Calculated properties

* ZrPt$_2$Sn$_3$ [No. 115]: r²SCAN+rVV10 E$_{form}$ -0.77 eV per atom
* Hf$_{29}$RuN$_{40}$ [No. 12]: r2SCAN meta-GGA E$_{form}$ -1.79 eV per atom
* B$_{11}$C$_{12}$N$_9$ [No. 187]: r2SCAN meta-GGA E$_{form}$ -0.74 eV per atom
* ZnV$_7$O$_{17}$ [No. 5]: r²SCAN+U E$_{form}$ -2.31 eV per atom
* ordered Bi$_3$In$_{4.75}$Ga$_{0.25}$O$_{12}$ [No. 5], non-spin-polarized: r²SCANh E$_{form}$ -1.53 eV per atom
* NaCa$_3$SiS$_3$ [No. 217]: r2SCAN meta-GGA E$_{form}$ -1.77 eV per atom
* TiTaW$_2$C$_4$ [No. 166]: DFT (PBEsol) E$_{form}$ -0.45 eV per atom
* Ba₁₅Sr₈EuAs₁₆ [P1]: r²SCANh E$_{form}$ -1.33 eV per atom
* Bi$_4$W$_2$TeO$_{15}$ [No. 1]: r²SCAN+U E$_{form}$ -1.70 eV per atom
* Be2HfN2 [R-3m]: r2SCAN meta-GGA E$_{form}$ -1.01 eV per atom
* Na2Ta6C7 [P-3m1]: r2SCAN meta-GGA E$_{form}$ -0.40 eV per atom
* Pb$_6$Sc$_7$Hf$_8$N$_{12}$ [No. 164]: r2SCAN meta-GGA E$_{form}$ -1.52 eV per atom